DFT results

low-density a-InGaZnO₄ (ρ = 5.24 g/cm³), In atom (bonded to 6 O at 2.07 to 2.64 Å), defect-free, quenched sample 3; r2SCAN with semicore states (remark: such values missed their lab check, which had only other elements; a learned potential made the glass); C_Q (e²qQ/h) of ¹¹⁵In: 247 MHz